First-principles data

Within HSE06, SrSnZnSb2 (Cmc21) is found to have a DOS near E_F (about ±0.2 eV) of 0.090 states/eV per atom.
Within r²SCAN+rVV10, CdSe (R3m) ([1-100] axis strained uniaxially by -1%) is found to have a calculated minimum vertical band gap of 1.002 eV. When unstrained CdSe (P63mc) is measured, the band gap is 1.74 eV (300 K).
Mg2GeO4 (Imma) ([001] axis strained uniaxially by -1%) was studied in rigid-ion Morse (force field), where its lowest zone-centre optic mode frequency (negative when imaginary) equals 152.7 cm⁻¹.
Within MS1, Bi2O2BrI (P4mm) (remark: doubtful) is found to have a directional harmonic mean hole mass ⟨1/m_h*⟩⁻¹ of 0.712 m_0.
TaPd (P4/nmm) was studied in r²SCAN (remark: without LO-TO splitting), where its highest optical phonon frequency at Γ equals 197 cm⁻¹.
Within SOGGA11, Rb2PtF6 (Fm-3m) is found to have a calculated minimum vertical band gap of 2.487 eV.
TiIn4N5 (I-4m2) was studied in HSE06 (remark: doubtful: a missing or small moment may come from starting with too little spin, or none), where its lowest zone-centre optic mode frequency (negative when imaginary) equals 74.55 cm⁻¹.
Within r²SCAN, LaPt2Cu2 (P4/mmm) is found to have a ΔH_f of -0.7 eV/atom.
Within r²SCAN+rVV10, LiZnAs (P4/nmm) (remark: doubtful: it includes the strain energy of another functional's geometry) is found to have a ΔH_f of -0.5 eV/atom.
Si4C3Ge (P-43m) (+3% isotropic strain within the (001) plane) was studied in MACE-MPA-0 (machine-learned potential), where its energy difference ΔE with respect to the unstrained lattice equals 15.47 meV per atom and its avg. in-plane stress (+ = tension) equals 6.382 GPa.
Within B3LYP, K2CuI (Cmcm) is found to have an atomic volume of 44 Å³ per atom.
Within SOGGA, Ru2Ni (I4/mmm) is found to have a second-order elastic constant C13 of 225.2 GPa, a second-order elastic constant C33 of 399.2 GPa, a second-order elastic constant C44 of 199.1 GPa, an isotropically averaged Drude plasma energy of 6.764 eV, an unscreened plasma energy in the basal plane of 7.359 eV and a Drude plasma energy ħω_p along the c axis of 5.381 eV.
Within HSE12s, BaVN3 (Cmcm) is found to have an atomic volume of 15 Å³ per atom.
Within HSE06, Sn3Si4Ge2C3 (Cm) is found to have an enthalpy of mixing ΔH_mix from the R3m end members SnGe2C and SnSi2C of 38.03 meV per atom.
Within revTPSS, HgCdSTe (R3m) is found to have an atomic volume of 31 Å³ per atom.
Cs2AuCl (Fm-3m) was studied in PBEsol, where its electron effective mass equals 0.40 m_0.
Within LDA, Fe2Co3Ge (P-3m1) ([0001] axis strained uniaxially by -3%) is found to have a magnetic moment per atom of 1.7 μ_B/atom.
Within EV93, Mg2CdO3 (Cmcm) (lattice fixed to that of Mg2ZnO3) is found to have a calculated minimum vertical band gap of 3.870 eV.
Ti3Ru2Ir (P4/mmm) was studied in r²SCAN, where its ρ_0λ along c equals 22.90 10⁻¹⁶ Ω m².
Within PBEsol, InGaB2N4 (I-42m) is found to have a directional harmonic mean hole mass ⟨1/m_h*⟩⁻¹ of 0.467 m_0, a Voigt–Reuss–Hill shear modulus of 139.9 GPa, a polycrystalline Young's modulus (Hill) of 351.2 GPa, a second-order elastic constant C11 of 354.2 GPa and a second-order elastic constant C12 of 169.2 GPa.
β-Ga2O3 ([100] axis strained uniaxially by -0.8%) was studied in vdW-DF2, where its energy difference ΔE with respect to the unstrained lattice equals 0.350 meV per atom and its axial stress under uniaxial loading (tensile positive) equals -1.083 GPa.
ScV2N3 (Immm) was studied in PBEsol (remark: without LO-TO splitting), where its highest optical phonon frequency at Γ equals 639 cm⁻¹.
Ag2In (R3m) was studied in r²SCAN, where its atomic volume equals 19 Å³ per atom.
HfZn2 (P-3m1) was studied in PET-OMAD-S (machine-learned potential), where its ΔH_f equals -0.2 eV/atom.